First-principles data

Li2CdSiSe4 (space group I-42m)
functional: r2SCAN+rVV10
magnetic moment: 0.00 μB per atom

Mg23Zn8SnS32 (space group P-42m)
functional: r2SCANh
magnetic moment: 0.00 μB per atom

La4SSb3 (space group P2/c)
functional: r2SCAN
magnetic moment: 0.00 μB per atom

Cl9Nb3Rb2 (space group C2/m)
functional: r2SCAN
magnetic moment: 0.00 μB per atom

Mn2O4Sc (space group Imma)
functional: r2SCAN
magnetic moment: 0.00 μB per atom

As4In2MgSn (space group I-42m)
functional: r2SCAN
magnetic moment: 0.00 μB per atom

As8FeHg7P8 (space group P1)
functional: r2SCAN+rVV10
remark: the magnetic order is undecided
magnetic moment: 0.09 μB per atom

ScIrO4 (space group P21/c)
functional: r2SCAN
magnetic moment: 0.00 μB per atom

GeHfTi2 (space group Cmcm)
functional: r2SCAN+rVV10
magnetic moment: 0.00 μB per atom

As4MgSi2Zn (space group I-4)
functional: r2SCAN+rVV10
magnetic moment: 0.00 μB per atom

Ca2Cu7Al3 (space group P2/m)
functional: r2SCAN
magnetic moment: 0.00 μB per atom

Ba2PtGa (space group Amm2)
functional: r2SCAN+rVV10
magnetic moment: 0.00 μB per atom

Ca7FeO88Ta32 (space group C2)
functional: r2SCAN
remark: the magnetic order is undecided
magnetic moment: 0.03 μB per atom

Au3Zr (space group Pmmn)
functional: r2SCAN
magnetic moment: 0.00 μB per atom

BaHf7O16Rh (space group P1)
functional: r2SCAN0
remark: the magnetic order is undecided
magnetic moment: 0.04 μB per atom

Co8InZr3 (space group P3m1)
functional: r2SCAN
remark: the magnetic order is undecided
magnetic moment: 0.87 μB per atom

GaTi2Zn (space group P4/mmm)
functional: r2SCAN
magnetic moment: 0.00 μB per atom

Se4SnZn2 (space group I-42m)
functional: r2SCAN
magnetic moment: 0.00 μB per atom

GeMgPt2 (space group P63/mmc)
functional: r2SCAN
magnetic moment: 0.00 μB per atom

AlCoMn (space group I4mm)
functional: r2SCAN
magnetic moment: 1.67 μB per atom

Se3Y (space group Cmcm)
functional: r2SCAN+D4
magnetic moment: 0.00 μB per atom

Sc2B (space group R-3m)
functional: r2SCAN
magnetic moment: 0.32 μB per atom

Al35As36Cu (space group P-3m1)
functional: r2SCAN
magnetic moment: 0.00 μB per atom

BiInO2 (space group P63/mmc)
functional: r2SCAN
magnetic moment: 0.00 μB per atom

Ba2CuPd (space group Pmmn)
functional: r2SCAN
magnetic moment: 0.00 μB per atom

BiSSc2 (space group Pnma)
functional: r2SCAN
magnetic moment: 0.00 μB per atom

Cu2ScSi2 (space group I4/mmm)
functional: r2SCAN
magnetic moment: 0.00 μB per atom

AsSbSe3 (space group Pnma)
functional: r2SCAN
magnetic moment: 0.00 μB per atom

BiPu2Rh2 (space group P4/mbm)
functional: r2SCAN+rVV10
remark: the magnetic order is undecided
magnetic moment: 0.00 μB per atom

Gd3LaMo6O24 (space group P1)
functional: r2SCAN
remark: the magnetic order is undecided
magnetic moment: 0.62 μB per atom

Ga2OSc2Y2 (space group I4/mmm)
functional: r2SCAN+rVV10
magnetic moment: 0.00 μB per atom

AgGaP2Se6 (space group Pbca)
functional: r2SCAN+rVV10
magnetic moment: 0.00 μB per atom